Simulation summary

Calculations on the surface reaction Al(acac)(ads) → Al(ads) + acac(ads) on Ru(10-15) (acac: acetylacetonate) with harmonic transition-state theory on r²SCAN+rVV10//rev-vdW-DF2 (remark: the same calculation in rev-vdW-DF2 missed its lab check on barriers; the barrier may be too low, as DFT didn't follow the whole path) yield a log10(k<sub>f</sub>/s⁻¹) at 200 °C of 0.0, a log10(k<sub>f</sub>/s⁻¹) at 300 °C of 2.3, a log10(k<sub>f</sub>/s⁻¹) at 400 °C of 3.9 and a log10 k<sub>b</sub> (s⁻¹ per site, unit coverages) at 300 °C of 5.4.